Compound & Symmetry & System & Functional & Remark & Result \\
\hline
Li$_2$Ga$_2$S$_3$Te & C2 & - & DFT (PBEsol) & - & bulk modulus 41 GPa \\
Fe$_3$Cd & Pm$\bar{3}$n & - & DFT-LDA & - & magnetization M 1.80 μB/atom \\
Sc$_3$Co$_2$Zn & P4/mmm & nonmagnetic calculation & HSE06 hybrid DFT & - & computed band gap 0.00 eV \\
Be2SnGeBi4 & I-4 & - & MACE-MPA-0 (machine-learned potential) & - & polycrystalline shear modulus in the Voigt-Reuss-Hill approximation 12.56 GPa; Hill-averaged Young's modulus 34.30 GPa; elastic stiffness coefficient c$_{11}$ 55.17 GPa; elastic stiffness coefficient c$_{12}$ 35.19 GPa; elastic stiffness coefficient c$_{13}$ 36.11 GPa; elastic stiffness coefficient c$_{33}$ 58.70 GPa \\
CuIrNiAl & Pmmm & - & HSE06 hybrid DFT & - & computed band gap 0.00 eV \\
HgPbSeTe & R3m & - & PET-OMat-S (machine-learned potential) & without LO-TO splitting & maximum zone-center phonon frequency (no LO-TO splitting) 132 cm⁻¹ \\
BaHfAs$_2$O$_8$ & P$\bar{3}$m1 & - & r2SCAN meta-GGA & - & volume per atom 16.2 Å³ per atom \\
Hf$_3$CoNi$_2$Si$_3$ & P3m1 & - & DFT (PBEsol) & doubtful & DOS within ~0.2 eV of E$_F$ 0.605 states/eV per atom \\
LiRa2ReO6 & Fm-3m & - & DFT (PBEsol) & - & m$_e$* 0.91 m_e \\
Zr$_3$TiC$_2$Sn$_2$ & P3m1 & [11$\bar{2}$0] axis strained uniaxially by +1.2% & mTASK & - & DOS within ~0.2 eV of E$_F$ 0.379 states/eV per atom \\
Y3Fe2Co6Ni & R-3m & - & WC & doubtful: it includes the strain energy of another functional's geometry & ΔH$_f$ -0.17 eV atom⁻¹ \\
MnFe$_{11}$Pt$_4$Pd$_2$Ni$_2$ & I4mm & - & DFT (PBEsol) & - & ΔH$_f$ -0.04 eV atom⁻¹ \\